* Ir-site Ti at the [1-10] symmetric tilt Σ3 (111) grain boundary in CsCl-type IrAl, 0.62 nm² per solute atom: r2SCAN (remark: not checked against measurements) impurity segregation energy at the most favourable site with respect to a substitutional lattice site in bulk IrAl (negative = exothermic) -0.95 eV